Calculated properties

Zn4CsP2As [P4/mmm] (lattice fixed to that of CsCd4P2As) was studied in r²SCAN+D3(BJ), where its DOS within ~0.2 eV of E_F equals 0.135 states/eV per atom.
Within LDA, In3Co2Ti3 [P-62m] (lattice fixed to that of Zr3Co2In3) is found to have a DOS within ~0.2 eV of E_F of 0.741 states/eV per atom.
Mo2TaZr [Fm-3m] was studied in LDA, where its DOS within ~0.2 eV of E_F equals 1.062 states/eV per atom and its avg. Fermi velocity v_F equals 5.530 10⁵ m/s.
Sc4NSe3 [Cmmm] was studied in r²SCAN+D3(BJ), where its DOS within ~0.2 eV of E_F equals 0.398 states/eV per atom.
Ge2SSe2Te [P3m1] was studied in rVV10, where its DOS within ~0.2 eV of E_F equals 0.449 states/eV per atom.
Within r2SCAN, Cd2MgSb2 [P-3m1] is found to have a DOS within ~0.2 eV of E_F of 0.142 states/eV per atom.
B2 RuAl [Pm-3m] (+4.5% shear strain between [001] and [110]) was studied in LAK, where its DOS within ~0.2 eV of E_F equals 0.781 states/eV per atom, its avg. Fermi velocity v_F equals 5.605 10⁵ m/s, its strain energy equals 10.90 meV atom⁻¹ and its shear stress equals 5.700 GPa.
Ti2SSeTe2 [P3m1] was studied in rVV10, where its DOS within ~0.2 eV of E_F equals 0.490 states/eV per atom.
Al5CoTi [P4/mmm] was studied in PBEsol, where its DOS within ~0.2 eV of E_F equals 0.397 states/eV per atom, its G_H equals 79.77 GPa, its polycrystalline Young's modulus (Hill) equals 196.1 GPa, its c11 equals 240.5 GPa, its c12 equals 50.51 GPa and its c13 equals 66.03 GPa.
Ti2C [P-3m1] was studied in WC, where its DOS within ~0.2 eV of E_F equals 0.797 states/eV per atom and its avg. Fermi velocity v_F equals 2.391 10⁵ m/s.
Within SCAN+rVV10, ZrTaTiSi6 [P2] is found to have a DOS within ~0.2 eV of E_F of 0.281 states/eV per atom.
Ti8In [I4/mmm] was studied in LDA, where its DOS within ~0.2 eV of E_F equals 1.305 states/eV per atom.
SnHf2N [R-3m] (lattice fixed to that of Ti2SnN) was studied in rSCAN, where its DOS within ~0.2 eV of E_F equals 0.393 states/eV per atom and its avg. Fermi velocity v_F equals 6.879 10⁵ m/s.
Within r²SCAN+SOC, RuZr2HfN4 [P-6m2] (lattice fixed to that of HfZr2TiN4) is found to have a DOS within ~0.2 eV of E_F of 0.459 states/eV per atom.
Within LDA, Cu4S3O [I-42m] (at 7.5 gigapascals) is found to have a DOS within ~0.2 eV of E_F of 0.400 states/eV per atom.
Sc2LaSi3 [P4/mmm] was studied in r2SCAN, where its DOS within ~0.2 eV of E_F equals 0.718 states/eV per atom, its free-carrier plasma energy averaged over all directions equals 2.976 eV, its free-carrier plasma energy in the ab plane equals 2.404 eV, its ħω_p,c equals 3.876 eV, its bulk resistivity × MFP, directional mean equals 17.94 10⁻¹⁶ Ω m² and its ab-plane ρ × λ equals 26.55 10⁻¹⁶ Ω m².
Within PBEsol, V5Ta2 [I4/mmm] (lattice fixed to that of Ta2Nb5) is found to have a DOS within ~0.2 eV of E_F of 1.964 states/eV per atom.
Within HSE06, YSbSe [I4/mmm] is found to have a DOS within ~0.2 eV of E_F of 0.045 states/eV per atom.
ordered Sn0.5Ge1.5C [P3m1] (at 7.5 gigapascals) was studied in M06-SX, where its DOS within ~0.2 eV of E_F equals 0.105 states/eV per atom.
Al2Co2LaB [P4/mmm] was studied in r2SCAN, where its DOS within ~0.2 eV of E_F equals 0.440 states/eV per atom, its spin polarisation in the vicinity of the Fermi level equals 19.14 % and its largest single-site spin moment (m_max) equals 0.809 μB.
AlNi [R-3m] was studied in HSE06, where its DOS within ~0.2 eV of E_F equals 0.254 states/eV per atom and its avg. Fermi velocity v_F equals 9.680 10⁵ m/s.
Within r²SCAN+SOC, V2RhC [P63/mmc] is found to have a DOS within ~0.2 eV of E_F of 0.736 states/eV per atom.
AlGa2PSb2 [P3m1] (uniaxially strained by +0.75% along [1-100]) was studied in r2SCAN, where its DOS within ~0.2 eV of E_F equals 0.027 states/eV per atom, its strain energy equals 0.425 meV atom⁻¹ and its σ (uniaxial, tension positive) equals 0.690 GPa.
BaSi2 [P6_3mc] was studied in PBEsol, where its DOS within ~0.2 eV of E_F equals 0.207 states/eV per atom, its free-carrier plasma energy in the ab plane equals 1.912 eV, its ħω_p,c equals 1.891 eV, its bulk resistivity × MFP, directional mean equals 61.73 10⁻¹⁶ Ω m², its ab-plane ρ × λ equals 62.28 10⁻¹⁶ Ω m² and its c-axis resistivity–mean free path product equals 60.66 10⁻¹⁶ Ω m².